Calculated properties

bare Mo(110) slab, surface Mo atom (bonded to 10 Mo, and to Cl and Ge of the adsorbate; 0.1 Å above the adsorbate-free surface's top heavy atom; one of 3 alike) beside reacted GeCl4 (split into Ge (on Mo) and 4 × Cl (on Mo)), adsorption density 0.89 nm⁻²
functional: RPBE ΔSCF on r²SCAN+rVV10 geometries
remark: its lab check passed, but had no case like this; other products may be lower
core-level Mo 3d5/2 binding energy (from the Fermi level, calibrated to one measured line): 227.83 eV
core-level Mo 3d5/2 binding-energy shift (relative to the substrate's own line): -0.07 eV